Calculated properties

Formula  Symmetry  Case  Functional  Remark  Result
TiNi<sub>6</sub>Si  P4/mmm  -  BLYP  -  average DOS within approximately ±0.2 eV of the Fermi level 0.408 states/eV per atom
TaNi<sub>7</sub>  Fm-3m  +3% uniaxial strain along [110]  r²SCAN-L  -  average DOS within approximately ±0.2 eV of the Fermi level 1.037 states/eV per atom; degree of spin polarisation around E<sub>F</sub> -53.33 %; max. atomic spin moment m<sub>s</sub> 0.798 μ_B
Cu4ZnGa3  R-3m  on the lattice of Co4ZnGa3  PBEsol  -  average DOS within approximately ±0.2 eV of the Fermi level 0.218 states/eV per atom
ZnGeP<sub>2</sub>  R3m  -  PBEsol  -  average DOS within approximately ±0.2 eV of the Fermi level 0.125 states/eV per atom
Rh<sub>2</sub>Ni<sub>3</sub>  I4/mmm  -  PBEsol  doubtful  average DOS within approximately ±0.2 eV of the Fermi level 1.924 states/eV per atom
BaIn<sub>6</sub>Si<sub>2</sub>  P4/mmm  -  optPBE-vdW  -  average DOS within approximately ±0.2 eV of the Fermi level 0.561 states/eV per atom
Cu<sub>4</sub>Al  R-3m  +3.6% shear strain between [0001] and [11-20]  LAK  -  average DOS within approximately ±0.2 eV of the Fermi level 0.302 states/eV per atom
LaGa6Al  P4/mmm  +3% uniaxial strain along [110]  r²SCAN  -  average DOS within approximately ±0.2 eV of the Fermi level 0.350 states/eV per atom; σ (uniaxial, tension positive) 0.695 GPa
ZnIn5  Cmmm  -  PBEsol+D3(BJ)  -  average DOS within approximately ±0.2 eV of the Fermi level 0.445 states/eV per atom
ordered Zr<sub>2</sub>Te<sub>2.5</sub>S<sub>0.5</sub>  C2/m  -  LDA  doubtful  average DOS within approximately ±0.2 eV of the Fermi level 0.369 states/eV per atom
ThCr2Si2-type BaRh2As2  I4/mmm  +2% uniaxial strain along [001], other dimensions held  WC  -  average DOS within approximately ±0.2 eV of the Fermi level 0.676 states/eV per atom; strain energy 2.630 meV atom⁻¹; σ (uniaxial, tension positive) 1.949 GPa
Ti2Ru  P-3m1  -  revTPSS  -  average DOS within approximately ±0.2 eV of the Fermi level 0.878 states/eV per atom; degree of spin polarisation around E<sub>F</sub> 0.82 %; max. atomic spin moment m<sub>s</sub> 0.948 μ_B
Cs<sub>2</sub>TaCl<sub>4</sub>I<sub>2</sub>  I4/mmm  -  OFR2  -  average DOS within approximately ±0.2 eV of the Fermi level 1.062 states/eV per atom
Cr<sub>3</sub>C<sub>2</sub>  Cmcm  +1% biaxial strain in the (001) plane  PBEsol  -  average DOS within approximately ±0.2 eV of the Fermi level 0.713 states/eV per atom; strain energy 2.891 meV atom⁻¹; average of the two in-plane principal stresses (tension taken as positive) 5.604 GPa
hexagonal ZrO  -  at 20 GPa  LDA  -  average DOS within approximately ±0.2 eV of the Fermi level 0.041 states/eV per atom
WSi  P4/nmm  -  r²SCAN-L  -  average DOS within approximately ±0.2 eV of the Fermi level 0.252 states/eV per atom; ⟨v<sub>F</sub>⟩ 4.684 10⁵ m/s
CrNi<sub>2</sub>Rh  P4/mmm  -  PBEsol+SOC  -  average DOS within approximately ±0.2 eV of the Fermi level 1.302 states/eV per atom; max. atomic spin moment m<sub>s</sub> 1.967 μ_B; magnitude of the largest atomic orbital magnetic moment 0.026 μ_B
Au2CuBi  Fm-3m  -  r²SCAN  -  average DOS within approximately ±0.2 eV of the Fermi level 0.482 states/eV per atom; ⟨v<sub>F</sub>⟩ 8.511 10⁵ m/s
HfWSe4  P2/m  +2.25% biaxial strain in the (001) plane, other dimensions held  r²SCAN+rVV10  -  average DOS within approximately ±0.2 eV of the Fermi level 0.576 states/eV per atom; strain energy 10.81 meV atom⁻¹; average of the two in-plane principal stresses (tension taken as positive) 3.227 GPa
AuCuGaAl  F-43m  on the lattice of NiCuGaAl  HSE06  -  average DOS within approximately ±0.2 eV of the Fermi level 0.242 states/eV per atom; ⟨v<sub>F</sub>⟩ 8.160 10⁵ m/s
Mg5PdIn2  I4/mmm  -  optB88-vdW  doubtful  average DOS within approximately ±0.2 eV of the Fermi level 0.326 states/eV per atom
Sc4SeO2  R-3m  -  PBEsol  -  average DOS within approximately ±0.2 eV of the Fermi level 0.493 states/eV per atom
MgNi<sub>4</sub>Ga<sub>3</sub>  R-3m  at 8 GPa  SCAN+rVV10  -  average DOS within approximately ±0.2 eV of the Fermi level 0.422 states/eV per atom
Ni<sub>3</sub>Pt<sub>4</sub>Cu  P4/mmm  -  r²SCAN+rVV10  -  average DOS within approximately ±0.2 eV of the Fermi level 0.855 states/eV per atom; degree of spin polarisation around E<sub>F</sub> -57.60 %; max. atomic spin moment m<sub>s</sub> 1.004 μ_B